Relaxed structures from a DFT study of these cases:
- solid Mn(C11H12N)(CO)3; molecular crystal
- gaseous Mn(C11H12N)(CO)3

They can include metastable forms, forms that only their symmetry keeps from distorting, and reference structures, such as a clean host or a free molecule. Many lattices were held, and may come from another functional.

The crystal (Mn(C11H12N)(CO)3), relaxed in rev-vdW-DF2 with the lattice free:
{"group": "P-1", "cell": {"a": 6.905, "b": 7.081, "c": 13.224, "alpha": 80.21, "beta": 81.57, "gamma": 88.62}, "sites": [["C", "2i", 0.0695, 0.1596, 0.322], ["C", "2i", 0.0824, 0.4928, 0.2076], ["C", "2i", 0.2295, 0.5037, 0.5159], ["C", "2i", 0.2407, 0.6807, 0.4456], ["C", "2i", 0.2461, 0.6806, 0.9495], ["C", "2i", 0.2504, 0.2048, 0.1379], ["C", "2i", 0.2738, 0.9913, 0.8322], ["C", "2i", 0.3032, 0.337, 0.4851], ["C", "2i", 0.3265, 0.693, 0.344], ["C", "2i", 0.3986, 0.3453, 0.3814], ["C", "2i", 0.4111, 0.525, 0.3103], ["C", "2i", 0.4132, 0.7038, 0.7736], ["C", "2i", 0.4856, 0.5097, 0.7878], ["C", "2i", 0.4945, 0.2013, 0.3264], ["H", "2i", 0.1213, 0.7487, 0.9908], ["H", "2i", 0.1404, 0.0301, 0.8803], ["H", "2i", 0.1583, 0.5006, 0.5957], ["H", "2i", 0.1767, 0.8083, 0.4733], ["H", "2i", 0.2082, 0.5305, 0.9501], ["H", "2i", 0.2654, 0.0554, 0.7514], ["H", "2i", 0.2913, 0.201, 0.5387], ["H", "2i", 0.3315, 0.8288, 0.2901], ["H", "2i", 0.3732, 0.684, 0.9916], ["H", "2i", 0.4012, 0.0519, 0.8579], ["H", "2i", 0.4475, 0.4009, 0.8561], ["H", "2i", 0.4862, 0.9477, 0.6396], ["Mn", "2i", 0.255, 0.3157, 0.2477], ["N", "2i", 0.2863, 0.7832, 0.8434], ["O", "2i", 0.0305, 0.3878, 0.8165], ["O", "2i", 0.0527, 0.9439, 0.6292], ["O", "2i", 0.2445, 0.1316, 0.0649]]}

A free molecule (14 C, 12 H, 1 Mn, 1 N and 3 O atoms), relaxed in rev-vdW-DF2:
31
pbc="F F F"
H -1.222 3.725 -2.815
H -3.261 2.319 -2.696
H 0.768 3.216 -1.425
H -3.38 0.359 -1.18
H 2.329 0.482 2.62
H 2.708 -1.09 1.845
H 2.273 -1.01 3.581
H -1.051 -1.873 2.804
H 0.435 -2.287 3.685
H 0.237 -2.814 1.984
H 1.774 1.361 0.647
H -1.843 -1.124 0.866
O -1.313 -2.218 -2.804
O 2.234 0.266 -3.083
O 2.008 -2.901 -0.266
C -0.646 -1.574 -2.094
C 1.484 -0.084 -2.258
C 1.345 -1.98 -0.56
C -1.237 2.87 -2.136
C -2.406 2.065 -2.067
C -0.127 2.592 -1.37
C -2.478 0.973 -1.231
N 0.649 -0.741 2.299
C 2.066 -0.584 2.591
C 0.036 -1.998 2.704
C 0.789 0.946 0.454
C -1.123 -0.368 0.57
C -0.172 1.486 -0.478
C -1.361 0.669 -0.407
C 0.141 -0.098 1.204
Mn 0.341 -0.586 -0.982

A free molecule (14 C, 12 H, 1 Mn, 1 N and 3 O atoms), relaxed in rev-vdW-DF2:
31
pbc="F F F"
H 2.535 3.665 1.854
H 3.95 1.662 2.221
H 0.451 3.534 0.514
H 3.327 -0.54 1.262
H -2.101 0.557 -2.788
H -2.974 -0.539 -1.668
H -2.594 -1.058 -3.34
H 0.251 -2.775 -2.177
H -1.316 -2.867 -3.008
H -1.254 -2.975 -1.221
H -1.201 1.672 -1.084
H 1.305 -1.877 -0.432
O 0.532 -1.686 3.38
O -1.94 1.815 2.737
O -2.872 -1.871 0.854
C 0.114 -1.076 2.475
C -1.37 1.027 2.09
C -1.926 -1.185 0.953
C 2.229 2.714 1.415
C 3.04 1.565 1.626
C 1.069 2.648 0.675
C 2.7 0.339 1.099
N -0.935 -1.041 -2.072
C -2.221 -0.49 -2.478
C -0.808 -2.491 -2.111
C -0.419 1.008 -0.729
C 0.906 -0.869 -0.384
C 0.698 1.404 0.096
C 1.522 0.238 0.31
C -0.201 -0.353 -1.146
Mn -0.496 -0.153 1.075
